Computed values

[DFT-PBEsol] titanium nickel germanide (TiNiGe) (Pnma), (001) plane strained biaxially by +1.5%: energy relative to the unstrained cell = 5.540 meV/atom, mean in-plane stress, positive in tension = 4.262 GPa
[OFR2] β-NbNO, (010) plane strained biaxially by +1%: energy relative to the unstrained cell = 2.746 meV/atom, mean in-plane stress, positive in tension = 4.411 GPa
[non-SCC DFTB (tight binding)] silicon dioxide (P6_322), uniaxial strain ε = +2.4% along [0001]: energy relative to the unstrained cell = 5.911 meV/atom, uniaxial stress, positive in tension = 5.457 GPa
[PET-OMat-S (machine-learned potential)] magnesium zinc oxide (MgZnO2) (P4/nmm), (001) plane strained biaxially by -3%: energy relative to the unstrained cell = 15.00 meV/atom, mean in-plane stress, positive in tension = -8.802 GPa
[DFT-PBEsol] rubidium mercury scandium fluoride (RbHgScF6) (P312), ε = +2.4% along [11-20], all other strain components zero: energy relative to the unstrained cell = 1.926 meV/atom, uniaxial stress, positive in tension = 1.337 GPa
[GFN1-xTB (tight binding)] 27R-silicon carbide (R3m), (0001)-plane biaxial strain: +1.6%, cell clamped out of plane: energy relative to the unstrained cell = 9.110 meV/atom, mean in-plane stress, positive in tension = 7.804 GPa
[WC] AlSb (F-43m), +1.6% biaxial strain in the (110) plane: energy relative to the unstrained cell = 5.136 meV/atom, mean in-plane stress, positive in tension = 1.707 GPa
[Tersoff (force field)] gallium(III) arsenide (P4_2/mnm), (001) plane strained biaxially by +1.2%: energy relative to the unstrained cell = 1.526 meV/atom, mean in-plane stress, positive in tension = 0.847 GPa
[DFT-r2SCAN] scandium aluminum nitride (ScAlN2) (Pmmn), uniaxial strain ε = +1.5% along [100]: energy relative to the unstrained cell = 3.169 meV/atom, uniaxial stress, positive in tension = 6.969 GPa
[DFT-r2SCAN] rock-salt GaN (Fm-3m), +2% uniaxial strain along [001]: energy relative to the unstrained cell = 2.841 meV/atom, uniaxial stress, positive in tension = 4.699 GPa
[PET-OMat-S+D3(BJ) (machine-learned potential)] delafossite AgAlO2 (R-3m), +1.5% shear strain between [0001] and [11-20]: energy relative to the unstrained cell = 0.133 meV/atom, shear stress = 0.281 GPa
[PET-MAD-S 1.6 (machine-learned potential)] NbNiPt intermetallic (C2/c), (001) plane strained biaxially by +4.5%: energy relative to the unstrained cell = 66.08 meV/atom, mean in-plane stress, positive in tension = 14.54 GPa